Compound, Symmetry, System, Method, Remark, Result
Sn2AgSb, No. 166, -, DFT (r2SCAN), -, cell parameter a 4.246 angstrom; cell length c 20.12 angstrom
CrPtPd6, P4/mmm, "Ag substituting for Pt, 1 in 4", hybrid DFT (HSE06), -, DOS within ~0.4 eV of E_F 0.703 states/eV per atom; spin polarization near the Fermi level 57.46 %; largest on-site spin moment 3.720 μ_B
PtSnTiS6, No. 146, -, SevenNet-0+D3(BJ) (machine-learned potential), doubtful: it relaxed to a cell whose proportions differ from the given one's by over 8%, C44 4.38 GPa; Voigt-Reuss-Hill Poisson ratio ν_VRH 0.363
ordered Pb3SnSe3.5Te0.5, No. 6, "neutral Se vacancy defect (Vac(Se)) (site 1 of 7), 32-atom host supercell, chemical potentials taken from the elemental phases", DFT-PBEsol, -, ΔE_f 2.22 eV